Q: What does PET-OMat-S (machine-learned potential) give for TiNb2Si3Ge3 (space group C2)?
A: The mean atomic volume is 15.5 Å³/atom.

Task: estimate the DFT (LDA) result for TiBr2 (titanium dibromide) (space group C2/m) (remark: doubtful: the gap is so narrow that the bands may be crossed or inverted).
Answer: calculated lowest direct bandgap 0.203 eV

Task: estimate the DFT-PBEsol result for Al2Ba2CaP4 (space group C2/m).
Answer: heat of formation -1.02 eV/atom

Q: What does PET-OMat-S (machine-learned potential) give for MgPd4ScSn2 (space group R-3m)?
A: The G_H is 30.18 GPa, the Young's modulus E in the Hill approximation is 83.21 GPa, the single-crystal elastic constant C11 is 173.7 GPa, the single-crystal elastic constant C12 is 92.45 GPa, the single-crystal elastic constant C13 is 75.80 GPa and the single-crystal elastic constant C33 is 191.8 GPa.

Q: What does r²SCAN+rVV10 give for the neutral Al(Cr) defect in AlCrPt2 (space group P4/mmm) (calculated in a cell of 32 atoms)?
A: The electronic density of states near the Fermi level (within about 0.4 eV) is 0.414 states/eV per atom, the spin polarization near the Fermi level is 36.06 %, the M_tot per cell is 27.73 μ_B and the largest atomic spin magnetic moment is 3.531 μ_B.

Task: estimate the MACE-MPA-0 (machine-learned potential) result for Al5Co2NiRu2 (space group Amm2).
Answer: heat of formation -0.65 eV/atom

Q: What does r²SCAN+rVV10 give for the MoN3Y (110) surface (space group P21/m) (d_slab = 6.0 Å)?
A: The E_vac − E_VBM is 5.68 eV.

Task: estimate the DFT-r2SCAN result for Hf2Rh3Y (space group P4/mmm).
Answer: lattice parameter along the a axis 3.243 Å and c lattice constant 10.44 Å

Task: estimate the rVV10 result for the Ni(Ta) defect (site 2 of 2) in 4Hb-tantalum diselenide (space group P63/mmc) (site fraction 1/12) (remark: doubtful).
Answer: ΔE_sub 2.47 eV

Q: What does DFT-PBEsol give for a (100) film of SrMnRhGe2 (about 8 Å thick, with Ti for the outermost Mn)?
A: The electronic density of states near the Fermi level (within about 0.2 eV) is 0.674 states/eV per atom, the spin polarization near the Fermi level is 13.41 % and the largest atomic spin magnetic moment is 3.012 μ_B.

Task: estimate the TM result for a (110)-oriented film of Ge4IrPt (with a thickness of about 8 Å) (remark: doubtful).
Answer: electronic density of states near the Fermi level (within about 0.2 eV) 0.440 states/eV per atom

Q: What does DFT-PBEsol give for Co5Ni (space group Pm) (remark: doubtful: it relaxed to a cell whose proportions differ from the given one's by over 8%)?
A: The mean atomic volume is 10.3 Å³/atom.

Q: What does DFT-PBEsol give for the (11-20) surface of CoPt2Ni (space group R-3m) (8.0 Å film)?
A: The electronic density of states near the Fermi level (within about 0.2 eV) is 1.318 states/eV per atom, the spin polarization near the Fermi level is -58.35 % and the largest atomic spin magnetic moment is 2.095 μ_B.

Q: What does DFT-r2SCAN give for Hf substituting for Mo in beta-MoSi2 (space group P6222) (1 in 9)?
A: The lattice parameter along the a axis is 4.643 Å, the c lattice constant is 6.548 Å, the ⟨d_NN⟩ (dopant site, 10-fold coordination) is 2.669 Å and the relative variation of the volume per atom is 2.008 %.

Task: estimate the HISS result for the (110) surface of NbFeIrAl (space group F-43m) (4.3 Å film).
Answer: electronic density of states near the Fermi level (within about 0.2 eV) 0.196 states/eV per atom, spin polarization near the Fermi level 0.79 % and largest atomic spin magnetic moment 2.775 μ_B

Task: estimate the DFT-r2SCAN result for Ti6Ga2O (space group Fm-3m).
Answer: lattice parameter along the a axis 8.091 Å

Task: estimate the MACE-MPA-0 (machine-learned potential) result for the neutral Va(Sr) defect in ordered Ba0.5Sr0.5Au2 (space group P6/mmm) (24-atom supercell, elemental reference states).
Answer: E_f 3.18 eV

Q: What does DFT-r2SCAN give for Sr8Ag (space group I4/mmm)?
A: The mean atomic volume is 49.4 Å³/atom.

Q: What does WC give for Zr substituting for Sr in SrSb2 (space group P21/m) (1 in 8)?
A: The electronic density of states near the Fermi level (within about 0.4 eV) is 0.354 states/eV per atom.

Task: estimate the PET-OMat-S (machine-learned potential) result for the Nb(Pt) defect in L12 Fe3Pt (space group Pm-3m) (site fraction 1/8).
Answer: ΔE_sub 1.11 eV

Task: estimate the LDA (VWN) result for ordered Mg0.75Cd0.125Zn0.125O (space group C2/m).
Answer: calculated maximum bandgap in the neighbourhood of the Fermi energy 2.735 eV and calculated HOMO-LUMO energy gap ΔE_HL 2.735 eV

Q: What does DFT-HSE06 give for AuInTe2 (space group I-42m)?
A: The heat of formation is -0.35 eV/atom.

Task: estimate the r²SCAN+D3(BJ) result for a neutral P-on-As antisite (site 2 of 3) in GaAl5P3As3 (space group Pm) (24-atom cell, from the pure elements) (remark: doubtful: it includes the strain energy of another functional's geometry).
Answer: E_f -0.23 eV

Q: What does DFT-PBEsol give for the Ga3La (010) surface (space group C2/m) (d_slab = 10.6 Å)?
A: The electronic density of states near the Fermi level (within about 0.2 eV) is 0.420 states/eV per atom.